crystal  symmetry  system  method  result
F2O6P2Te  P-3  two-dimensional crystal, 2 layers  PBEsol+D3(BJ)  electron affinity (EA) 3.30 eV
Ce2Fe12P7  P-6  P-site As (As_P) (site 1 of 3), 1 in 14  DFT-LDA  D(E) averaged from about 0.4 eV below to about 0.4 eV above EF 1.015 states/eV per atom; near-EF spin polarization 1.55 %; total magnetization of the cell 1.007 Bohr magnetons; maximum spin magnetic moment on a single atom 0.365 Bohr magnetons
Ba3O9Ru2Zr  P63/mmc  -  r2SCAN meta-GGA  D(E) averaged from about 0.4 eV below to about 0.4 eV above EF 0.457 states/eV per atom
AlCr3Nb2  R-3m  neutral Al-on-Cr antisite defect (Al_Cr), 24-atom cell, from the pure elements  PET-OMat-S (machine-learned potential)  energy of formation -0.10 eV